Simulation summary

When V3Cr3Sb2 (space group R32) (under 20 GPa pressure) is calculated with r2SCAN, the V/N is 12.9 Å³/atom.
We ran r2SCAN on Ba2BiVN4 (space group P4mm) and found that its V/N is 18.0 Å³/atom.
We ran PBEsol on ordered In2CS0.5Se0.5 (space group I-4) and found that its V/N is 21.0 Å³/atom.
When C17Fe5PtO16 (space group P-1) is calculated with r2SCAN+rVV10, the V/N is 14.0 Å³/atom.